Computed values

With HSE06, we obtain for Mg on Bi's site in rhombohedral Bi2Se3 in R-3m a shortest Mg–Se separation, defect charge -1 of 2.71 Å and a displacement of Mg from the lattice site in charge state -1 of 0.12 Å.